First-principles data

Task: estimate the DFT (PBEsol) result for an Ir$_\text{Co}$ center (site 3 of 3) in CoPd in P3m1, no. 156 (16.7% Ir).
Answer: N(E) within ~0.4 eV of E$_F$ 1.126 states/eV per atom, spin polarization around the Fermi energy -46.01 %, total magnetization of the cell 11.4 Bohr magnetons and largest on-site spin moment 1.995 Bohr magnetons

Q: What does PBEsol+D3 give for Cu$_2$Sn$_3$Pb in Pn$\bar{3}$m, no. 224 (remark: doubtful)?
A: The N(E) within ~0.4 eV of E$_F$ is 0.536 states/eV per atom.

Task: estimate the optB88-vdW result for a neutral Pt-on-Te antisite (site 1 of 2) in Pt5Se6Te4 in P-1 (30-atom cell).
Answer: N(E) within ~0.4 eV of E$_F$ 0.274 states/eV per atom

Q: What does HSE06 hybrid DFT give for Ti2FeIr2CuAl2 in P-4m2?
A: The N(E) within ~0.4 eV of E$_F$ is 0.263 states/eV per atom.

Q: What does HSE06+D3(BJ) give for a Lu$_\text{Hf}$ center in HfVS$_4$ in P$\bar{3}$m1, no. 164 (1 in 6)?
A: The N(E) within ~0.4 eV of E$_F$ is 0.127 states/eV per atom, the spin polarization around the Fermi energy is 24.83 %, the total magnetization of the cell is 5.928 Bohr magnetons and the largest on-site spin moment is 1.162 Bohr magnetons.

Q: What does r2SCAN+rVV10 give for an O$_\text{i}^{×}$ center in Co$_2$PtNi in P4/mmm, no. 123 (32-atom cell)?
A: The N(E) within ~0.4 eV of E$_F$ is 0.758 states/eV per atom, the spin polarization around the Fermi energy is -66.02 %, the total magnetization of the cell is 41.91 Bohr magnetons and the largest on-site spin moment is 2.141 Bohr magnetons.

Q: What does optB86b-vdW give for MgLaGa2Al in I-4m2?
A: The N(E) within ~0.4 eV of E$_F$ is 0.445 states/eV per atom.

Q: What does mBEEF give for a Cu$_\text{Fe}$ center in KFeAs in P4/nmm, no. 129 (1 in 8)?
A: The N(E) within ~0.4 eV of E$_F$ is 0.552 states/eV per atom and the spin polarization around the Fermi energy is 16.32 %.

Task: estimate the r2SCAN meta-GGA result for a Si$_\text{Ge}$ center in LaTaGe in P4/nmm, no. 129 (1 in 8).
Answer: N(E) within ~0.4 eV of E$_F$ 0.688 states/eV per atom

Q: What does r2SCAN+rVV10 give for Li substituting for Ag (site 7 of 8) in AuAg8In3 in P3m1 (1 in 32) (remark: doubtful)?
A: The N(E) within ~0.4 eV of E$_F$ is 0.236 states/eV per atom.

Q: What does DFT-LDA give for Sr$_3$Al$_{11}$ in C2/m, no. 12?
A: The N(E) within ~0.4 eV of E$_F$ is 0.389 states/eV per atom.

Task: estimate the r2SCAN+D3(BJ)-ATM result for CuGe$_3$As$_4$ in Pmn2$_1$, no. 31.
Answer: N(E) within ~0.4 eV of E$_F$ 0.346 states/eV per atom

Task: estimate the HSE06 hybrid DFT result for a C$_\text{i}^{×}$ center in bcc sodium (32-atom cell) (remark: doubtful).
Answer: N(E) within ~0.4 eV of E$_F$ 0.469 states/eV per atom

Task: estimate the r2SCAN meta-GGA result for a N$_\text{C}$ center (next to 2 Ge and 2 Sn) in ordered Sn$_{0.5}$Ge$_{2.5}$C in Cm, no. 8 (1 in 8).
Answer: N(E) within ~0.4 eV of E$_F$ 0.133 states/eV per atom

Q: What does DFT (PBEsol) give for a Mg$_\text{Al}$ center in purple plague (AuAl$_2$) in Fm$\bar{3}$m, no. 225 (6.25% Mg)?
A: The N(E) within ~0.4 eV of E$_F$ is 0.293 states/eV per atom.

Q: What does BEEF-vdW give for a V$_\text{Sb}^{×}$ center (next to 2 Fe and 8 Zr) in Zr$_{10}$FeSb$_5$ in C2, no. 5 (32-atom cell)?
A: The N(E) within ~0.4 eV of E$_F$ is 1.032 states/eV per atom, the spin polarization around the Fermi energy is 2.07 % and the largest on-site spin moment is 1.826 Bohr magnetons.